Formula	System	Theory	Remark	Result
Ge–Si oxidation by ClO⁻(aq) in SiGe modeled as the GeH$_3$-SiH$_3$ cluster	one-step oxidation pathway at c$_{etchant}$ = 1 M, model with 3 additional explicit H₂O	DLPNO-CCSD(T)/CBS//B3LYP-D4 plus ωB97M-V/SMD solvation	this method missed its lab check	Gibbs free energy of association of the separated reactants into the reactant complex at 25 °C 32.1 kJ/mol; Gibbs energy of the transition state relative to the separated reactants (Ge-O forms, Si-O forms, Ge-Si breaks and O-Cl breaks, 25 °C) 59.8 kJ/mol; relative Gibbs energy of the post-reaction complex (25 °C, separated reactants as zero) -372.7 kJ/mol
reaction of the F⁻ anion with GeH$_2$(SiH$_3$)–SiH$_3$ (model compound for SiGe) that cleaves the Ge–Si linkage in water	no additional explicit waters, 1 M etchant, direct pathway without adduct formation	DLPNO-CCSD(T)/CBS//B3LYP-D4 plus ωB97M-V/SMD solvation	this method missed its lab check; with so few waters the separated reactants lie too high, so the etchant seems too reactive	Gibbs free energy of association of the separated reactants into the reactant complex at 25 °C 17.7 kJ/mol; relative Gibbs energy of the post-reaction complex (25 °C, separated reactants as zero) 97.0 kJ/mol
the aqueous oxidation of the Si-Si bond of SiF-Si at a corner of a ten-atom cage cut from silicon and capped with H, as on a (111) face (a cluster model of silicon) by ClO⁻	3 further explicit waters, etchant at 1 mol/L, multistep oxidation	ωB97M-V/SMD//B3LYP-D4	this method missed its lab check	Gibbs free energy of association of the separated reactants into the reactant complex at 25 °C 33.4 kJ/mol; ΔG(INT) vs. separated reactants (adduct, 25 °C) 23.6 kJ/mol; Gibbs energy of the second transition state relative to the separated reactants (Si-O forms, Si-Si breaks and O-Cl breaks, 25 °C) 29.6 kJ/mol; relative Gibbs energy of the post-reaction complex (25 °C, separated reactants as zero) -448.2 kJ/mol
the aqueous cleavage of the Zr-N bond of ZrF3-NH2 (a cluster model of the oxidised surface of a nitride of Zr) by H2O2 (keeping its O-O bond)	3 further explicit waters, etchant at 1 mol/L, a path on which the metal first binds the new group	LC-ωPBE-D3(BJ)/SMD//B3LYP-D4	this method missed its lab check; includes the metal's uptake of water; the metal may hold too few waters	Gibbs free energy of association of the separated reactants into the reactant complex at 25 °C -138.8 kJ/mol; ΔG of TS1 for Zr-O bond formation at 25 °C with respect to the separate reactants -119.3 kJ/mol; ΔG(INT1) at 25 °C relative to separated reactants (scissile bond intact, incoming non-water ligand coordinated to the metal) -125.5 kJ/mol; ΔG(TS2, 3 H transfers) vs. separated reactants at 25 °C -110.6 kJ/mol; G$_{rel}$ of intermediate 2 after coordination of a new non-water ligand to the metal and before bond cleavage (25 °C, reference: separated reactants) -154.1 kJ/mol; TS3 free energy vs. free reactants (Zr-N bond rupture, 25 °C) -98.6 kJ/mol
Si-Si bond of SiHF-Si on an edge of an H-terminated ten-atom silicon cluster (a (100) surface model), oxidized by H$_2$O$_2$ in the presence of HF in water	microsolvated by 3 additional waters, 1 M etchant with its components preassociated, oxidation via a stepwise route	PBE0-D3(BJ)/SMD//B3LYP-D4	this method missed its lab check	Gibbs free energy of association of the separated reactants into the reactant complex at 25 °C 28.2 kJ/mol; free energy of TS1 (Si–O formation with H transfer) relative to the isolated reactants at 25 °C 51.3 kJ/mol; ΔG(INT) vs. separated reactants (adduct, 25 °C) 46.5 kJ/mol; ΔG‡ of TS2 for Si–O formation with Si–Si cleavage, O–O cleavage and H transfer at 25 °C, measured from the separated reactants 58.1 kJ/mol; relative Gibbs energy of the post-reaction complex (25 °C, separated reactants as zero) -456.4 kJ/mol
In-As bond breaking by H2O in the water-solvated In(OH)$_2$(H$_2$O)-AsH$_2$ cluster model of InAs	hydrolysis pathway, in pure water, 6 extra water molecules treated explicitly	ωB97M-V/SMD//B3LYP-D4	this method missed its lab check; includes the metal's uptake of water; the metal may hold too few waters	Gibbs free energy of association of the separated reactants into the reactant complex at 25 °C -17.2 kJ/mol; relative Gibbs energy of transition state 1 with respect to the separated reactants, 2 H transfers, at 25 °C 87.8 kJ/mol; Gibbs free energy of the intermediate (bond intact, no new ligand other than water on the metal) relative to the separated reactants at 25 °C 24.3 kJ/mol; free energy of the second transition state (In–As bond breaking) relative to the isolated reactants at 25 °C 30.0 kJ/mol; relative Gibbs energy of the post-reaction complex (25 °C, separated reactants as zero) 24.9 kJ/mol
Si–O bond hydrolysis of Si(SiH$_3$)$_3$–OH (Si cluster model) in water	in neat water with 3 additional explicit waters, associative route	PBE0-D3(BJ)/SMD//B3LYP-D4	this method missed its lab check	Gibbs free energy of association of the separated reactants into the reactant complex at 25 °C 7.2 kJ/mol; free energy of TS1 (Si–O formation with H transfer) relative to the isolated reactants at 25 °C 95.1 kJ/mol; ΔG(INT) vs. separated reactants (adduct, 25 °C) 88.9 kJ/mol; Gibbs free energy ΔG at 25 °C of the second transition state, involving cleavage of the Si–O bond and 2 hydrogen transfers, referenced to infinitely separated reactants 89.3 kJ/mol; relative Gibbs energy of the post-reaction complex (25 °C, separated reactants as zero) 7.7 kJ/mol
the aqueous cleavage of the Si-Ge bond of Si(GeH3)2(OH)-GeH3 (a cluster model of SiGe) by NH2O⁻	3 further explicit waters, etchant at 1 mol/L, associative path	ωB97M-V/SMD//B3LYP-D4	this method missed its lab check	Gibbs free energy of association of the separated reactants into the reactant complex at 25 °C -24.9 kJ/mol; free energy of TS1 (Si–O formation with H transfer) relative to the isolated reactants at 25 °C 15.2 kJ/mol; relative free energy ΔG of the adduct IM1 at 25 °C (separated reactants taken as zero) -11.6 kJ/mol; Gibbs free energy change at 25 °C from the separated reactants to the second intermediate, with the bond broken and a new group bonded to the central atom -20.8 kJ/mol; ΔG(separated reactants → H-transfer TS3) at 25 °C -7.7 kJ/mol; relative Gibbs energy of the post-reaction complex (25 °C, separated reactants as zero) -89.3 kJ/mol
wet-etch step in which aqueous H$_2$PO$_4$⁻ breaks the Si-O bond of Si(OH)$_2$-O in a Si(OH)$_2$O(SiH$_2$O)$_2$ ring model of strained SiO$_2$	3 extra explicit H2O, [etchant] = 1 M, associative pathway	PBE0-D3(BJ)/SMD//B3LYP-D4	this method missed its lab check	Gibbs free energy of association of the separated reactants into the reactant complex at 25 °C 4.4 kJ/mol; ΔG of TS1 for Si-O bond formation at 25 °C with respect to the separate reactants 37.6 kJ/mol; ΔG(INT) vs. separated reactants (adduct, 25 °C) 33.1 kJ/mol; Gibbs free energy of TS2 (Si–O bond cleavage with H transfer) relative to the separated reactants at 25 °C 55.3 kJ/mol; relative Gibbs energy of the post-reaction complex (25 °C, separated reactants as zero) -9.4 kJ/mol
aqueous cleavage of the Si-O bond of Si(OH)$_2$-O in the ring Si(OH)$_2$O(SiH$_2$O) (a cluster model of strained SiO$_2$) by HF with H$_3$PO$_4$	associative route in 1 M pre-associated etchant with 3 extra explicit solvent waters	r2SCAN-D4/SMD//B3LYP-D4	this method missed its lab check	Gibbs free energy of association of the separated reactants into the reactant complex at 25 °C 7.8 kJ/mol; free energy of TS1 (Si–F formation with H transfer) relative to the isolated reactants at 25 °C 13.6 kJ/mol; ΔG(INT) vs. separated reactants (adduct, 25 °C) -29.2 kJ/mol; relative Gibbs energy of the post-reaction complex (25 °C, separated reactants as zero) -104.3 kJ/mol
reaction in which ClO⁻ in water oxidizes the silicon–silicon bond of the Si model cluster SiH(SiH$_3$)F-SiH$_3$	3 extra explicit H2O, [etchant] = 1 M, multistep oxidation pathway	ωB97M-V/C-PCM//B3LYP-D4	this method missed its lab check	Gibbs free energy of association of the separated reactants into the reactant complex at 25 °C 20.0 kJ/mol; ΔG(INT) vs. separated reactants (adduct, 25 °C) -7.7 kJ/mol; Gibbs energy of the second transition state relative to the separated reactants (Si-O forms, Si-Si breaks and O-Cl breaks, 25 °C) 30.0 kJ/mol; relative Gibbs energy of the post-reaction complex (25 °C, separated reactants as zero) -500.9 kJ/mol
the aqueous cleavage of the Si-F bond of Si(OH)3-F by acid hydrolysis with H3O⁺	6 further explicit waters, etchant at 1 mol/L, associative path	PBE0-D3(BJ)/SMD//B3LYP-D4	this method missed its lab check; probably too high, as the hydronium must stay beside the bond	Gibbs free energy of association of the separated reactants into the reactant complex at 25 °C 13.1 kJ/mol; ΔG of TS1 for Si-O bond formation at 25 °C with respect to the separate reactants 50.8 kJ/mol; relative free energy ΔG of the adduct IM1 at 25 °C (separated reactants taken as zero) 36.5 kJ/mol; Gibbs free energy change from the separated reactants to the second intermediate, an adduct, at 25 °C 50.7 kJ/mol; free-energy change from the separated reactants to the third transition state at 25 °C (breaking of the Si-F bond and transfer of 2 H) 72.6 kJ/mol; relative Gibbs energy of the post-reaction complex (25 °C, separated reactants as zero) 40.1 kJ/mol